{"formula": "amorphous SiO2 with 4.1 F per nm²", "case": "ligand transfer F* + SiCl(CH3)3 → Cl* + SiF(CH3)3, which hands Cl to a top Si atom (originally bonded to 3 O and 1 F), 1.45 nm² cell", "xc": "ωB97M-V//r²SCAN+rVV10", "remark": "r2SCAN+rVV10 missed its lab check on barriers; one patch of a glass that a learned potential made; the surface is metastable, as it has a lower form", "activation barrier (from the adsorbed state) [eV]": 1.76, "transition-state energy (relative to the separated reactants) [eV]": 1.32, "reverse barrier (from the adsorbed products) [eV]": 1.43, "overall barrier (largest rise from any state to a later one, desorption included) [eV]": 1.76}
{"formula": "bare monoclinic WO3(001)", "case": "etch step Br2(g) → Br (on 1 O) + Br (on 1 W) (Br2 breaking its Br-Br bond), 1.08 nm² cell", "xc": "rev-vdW-DF2//r²SCAN+rVV10", "remark": "not checked against measurements", "activation barrier (from the adsorbed state) [eV]": 1.52, "transition-state energy (relative to the separated reactants) [eV]": 1.05, "reverse barrier [eV]": 0.27, "overall barrier (largest rise from any state to a later one) [eV]": 1.52}
{"formula": "fluorinated bixbyite In2O3(111), with 10.1 F per nm²", "case": "etch step *InF3 + *O + HF(g) + HF(g) → *InF3-F + *O-H + HF(g) (HF splitting its H-F bond over InF3 and O, with a second HF as the proton's relay), at a site with one In that starts bonded to O at 2.09, O at 2.17, O at 2.29, F at 2.11, F at 2.16 and F at 2.24 Å, 1.78 nm² cell", "xc": "HSE06-D3(BJ)//r²SCAN+rVV10", "remark": "not checked against measurements; a higher saddle may lie on the way; a lower path may exist; a surface atom is also pulled from its site; the saddle covers only a later part of the step; the surface has many forms, and lower ones may exist", "activation barrier (from the adsorbed state) [eV]": 1.25, "transition-state energy (relative to the separated reactants) [eV]": -0.01, "overall barrier (largest rise from any state to a later one, desorption included) [eV]": 1.25}
{"formula": "InSb (110) surface, otherwise clean", "case": "reaction H2(g) + CH3* → H* + CH4(g) (exchange with a surface group; the molecule's H atom bonds to the surface group's C atom, and the rest of the molecule stays on the surface) at a surface In atom, H on an adjacent Sb, 1.80 nm² surface cell", "xc": "HSE06-D3(BJ)//r²SCAN+rVV10", "remark": "not checked against measurements", "activation barrier (from the adsorbed state) [eV]": 1.42, "transition-state energy (relative to the separated reactants) [eV]": 1.31, "reverse barrier (from the adsorbed products) [eV]": 1.69, "overall barrier (largest rise from any state to a later one, desorption included) [eV]": 1.42}
{"formula": "Ge(100)-(2×1):H, one H per surface dimer atom", "case": "reaction Ge-H* + Zr(NMe2)4 → Ge-Zr(NMe2)3* + HNMe2 (ligand exchange on a hydrogen-ended surface), 1.28 nm² supercell", "xc": "r²SCAN+rVV10", "remark": "not checked against measurements", "activation barrier (from the adsorbed state) [eV]": 0.24, "transition-state energy (relative to the separated reactants) [eV]": -0.46, "reverse barrier (from the adsorbed products) [eV]": 0.60, "overall barrier (largest rise from any state to a later one, desorption included) [eV]": 0.52}
{"formula": "Si(110), with one H on each top Si atom", "case": "etch step (*Si)(*SiH)2SiF + HF(g) + NH3(g) → (*SiH)2SiF2 + *SiH + NH3(g) (HF breaking the Si-Si back bond, with NH3 as the proton's relay), 1.25 nm² cell", "xc": "rev-vdW-DF2//r²SCAN+rVV10", "remark": "r2SCAN+rVV10 missed its lab check on barriers; the saddle may be that of another motion", "activation barrier (from the adsorbed state) [eV]": 1.16, "transition-state energy (relative to the separated reactants) [eV]": 0.21, "reverse barrier (from the adsorbed products) [eV]": 1.29, "overall barrier (largest rise from any state to a later one, desorption included) [eV]": 1.16}
{"formula": "β-Si3N4(0001) with surface group densities of 6.0 nm⁻² for NH2 and 6.0 nm⁻² for NH", "case": "etch step (*N)2(*NH)ZrF + HF(g) → (*N)2ZrF2···*NH2 (HF adding across the Zr-N back bond (to *NH); Zr in place of the reacting Si atom; the site also has a dative bond to *NH), cell area 1.50 nm²", "xc": "HSE06-D3(BJ)//r²SCAN+rVV10 with a ωB97M-V cluster correction", "remark": "r2SCAN+rVV10 missed its lab check on barriers", "activation barrier (from the start of the path) [eV]": 0.61, "transition-state energy (relative to the separated reactants) [eV]": -0.09, "reverse barrier [eV]": 1.61, "overall barrier (largest rise from any state to a later one) [eV]": 0.61}
{"formula": "clean (11-20) surface of GaN", "case": "reaction C3H8(g) → CH(CH3)2* + H* (dissociative adsorption; CH(CH3)2 goes to the Ga atom and H to the N atom) at two bonded surface atoms (bare Ga and bare N), cell area 1.14 nm²", "xc": "RPBE//r²SCAN+rVV10", "remark": "r2SCAN+rVV10 missed its lab check on barriers; a lower path may exist", "activation barrier (from the adsorbed state) [eV]": 1.70, "transition-state energy (relative to the separated reactants) [eV]": 1.96, "reverse barrier [eV]": 1.92, "overall barrier (largest rise from any state to a later one) [eV]": 1.96}
{"formula": "Si0.5Ge0.5(100)-(2×1), with one H on each dimer atom", "case": "etch step (*Ge)(*Si)(*SiH)Ge(OH) + H2O(g) → (*Ge)(*Si)Ge(OH)2 + *SiH2 (H2O breaking the Ge-Si dimer bond), at the Ge that starts bonded to O at 1.81, Si at 2.40, Si at 2.48 and Ge at 2.45 Å, whose 2.48 Å bond breaks, 1.22 nm² cell", "xc": "rev-vdW-DF2//r²SCAN+rVV10", "remark": "r2SCAN+rVV10 missed its lab check on barriers; one random arrangement of the alloy", "activation barrier (from the adsorbed state) [eV]": 1.31, "transition-state energy (relative to the separated reactants) [eV]": 0.85, "reverse barrier [eV]": 1.16}
{"formula": "hydroxylated bixbyite Y2O3(111), with 3.1 bridging OH per nm²", "case": "reaction O-H* + O-Y(C5H5)2* → (O)2Y(C5H5)* + CpH (later ligand exchange; following O-H* + YCp3 → O-Y(C5H5)2* + CpH; the grafted Y is bonded to one O and one OH of the surface), 1.94 nm² cell", "xc": "r²SCAN+rVV10", "remark": "this method missed its lab check on barriers", "activation barrier [eV]": 1.80, "reverse barrier (from the adsorbed products) [eV]": 0.12}
{"formula": "hydroxylated α-Al2O3(0001) slab carrying 15.3 bridging OH groups per square nanometre", "case": "reaction O-H* + SiHMe(OEt)2 → O-SiHMe(OEt)* + EtOH (first ligand exchange), cell area 1.37 nm²", "xc": "RPBE//r²SCAN+rVV10", "remark": "r2SCAN+rVV10 missed its lab check on barriers; a higher saddle may lie on the way", "activation barrier (from the adsorbed state) [eV]": 1.43, "transition-state energy (relative to the separated reactants) [eV]": 1.82, "reverse barrier (from the adsorbed products) [eV]": 1.31, "overall barrier (largest rise from any state to a later one, desorption included) [eV]": 1.82}
{"formula": "hydroxylated hexagonal La2O3(0001), with 10.0 OH per nm²", "case": "reaction OH* + NH3 → NH2* + H2O (surface group's replacement), 1.20 nm² cell", "xc": "RPBE//r²SCAN+rVV10", "remark": "not checked against measurements; a higher saddle may lie on the way; a lower path may exist; the product isn't quite the equation's; the saddle covers only a later part of the step", "activation barrier (from the adsorbed state) [eV]": 1.25, "transition-state energy (relative to the separated reactants) [eV]": 1.18}
{"formula": "InN (10-10) surface, otherwise clean", "case": "reaction C2H5* + H* → C2H6(g) (recombinative desorption) at two bonded surface atoms (In-C2H5 and N-H), 1.61 nm² supercell", "xc": "RPBE//r²SCAN+rVV10", "remark": "r2SCAN+rVV10 missed its lab check on barriers", "activation barrier [eV]": 2.32, "reverse barrier (from the adsorbed products) [eV]": 1.17}
{"formula": "MgF2(110)", "case": "ligand transfer F* + BCl3 → Cl* + BFCl2, which hands Cl to a top Mg atom (originally bonded to 5 F; already with 1 Cl in place of as many F), 1.58 nm² supercell", "xc": "rev-vdW-DF2//r²SCAN+rVV10", "remark": "r2SCAN+rVV10 missed its lab check on barriers; a lower path may exist", "activation barrier (from the adsorbed state) [eV]": 0.96, "transition-state energy (relative to the separated reactants) [eV]": 0.18, "reverse barrier (from the adsorbed products) [eV]": 0.27}
{"formula": "a-TiO2", "case": "reaction Ti-O + H2S → Ti-SH + H-O of one molecule with one Ti-O bond, breaking one 1.88 Å bond, chosen for its low saddle-point energy, between an attacked Ti with 6 O ligands and a leaving O linking 3 Ti at 94° and 131° to the bond", "xc": "PBE0-D3(BJ) on r²SCAN+rVV10 geometries", "remark": "barely checked against measurements; a learned potential made the glass; other bonds change too; probably about 0.2 eV too low, to judge by coupled cluster on molecules; the search is unsure in glasses with a metal; the attacked bond doesn't fully break; a higher saddle may lie on the way", "activation barrier (from the molecule's lowest state beside the bond) [eV]": 0.53}
{"formula": "bare InAs(110) surface", "case": "reaction PH3(g) → PH2* + H* (dissociative adsorption; PH2 goes to the In atom and H to the As atom) at two bonded surface atoms (bare In and bare As), 1.57 nm² supercell", "xc": "rev-vdW-DF2//r²SCAN+rVV10", "remark": "r2SCAN+rVV10 missed its lab check on barriers", "activation barrier (from the adsorbed state) [eV]": 1.36, "transition-state energy (relative to the separated reactants) [eV]": 0.79, "reverse barrier [eV]": 1.13}